First-principles data

Task: estimate the PW91+U result for Ti3VO8 [C2/m] (+1.5% (100) biaxial strain, out-of-plane dimension fixed).
Answer: net magnetic moment 0.08 μB per atom

Task: estimate the hybrid DFT (HSE06) result for w-indium nitride.
Answer: calculated smallest direct gap 0.567 eV
Experiment gives InN (P63mc) a band gap of 0.69 eV (wurtzite, 298 K).

Q: What does DFT (r2SCAN) give for BAlP2 [P-4m2]?
A: The elastic constant C33 is 247.7 GPa and the elastic constant C44 is 96.09 GPa.

Task: estimate the DFT (PBE) result for In2GaAlSe6 [R3] (uniaxially strained by +2.25% along [0001]) (remark: doubtful).
Answer: density of states within about 0.2 eV of the Fermi level 0.015 states/eV per atom

Task: estimate the DFT (PBE) result for TiSnS4 [Imma] (+1.5% (100) biaxial strain, out-of-plane dimension fixed).
Answer: energy relative to the unstrained cell 2.522 meV/atom and mean in-plane stress, positive in tension 1.321 GPa

Q: What does DFT (PBEsol) give for ScNbH2 [Pmmm]?
A: The density of states within about 0.2 eV of the Fermi level is 0.468 states/eV per atom.

Q: What does DFT (PBE) give for a sheet of ZrPtS4 (+1.6% uniaxial strain along a shortest lattice vector)?
A: The lattice constant a is 3.690 Å, the lattice constant b is 5.936 Å, the mean distance to the nearest neighbour is 2.464 Å, the height between the outermost atoms is 2.962 Å, the shortest distance from Zr to its first shell of neighbours is 2.576 Å and the longest distance from Zr to its first shell of neighbours is 2.577 Å.

Task: estimate the SevenNet-0 (machine-learned potential) result for CsTlBr3 [Pm-3m] (remark: without LO-TO splitting).
Answer: highest zone-center phonon frequency 111 cm⁻¹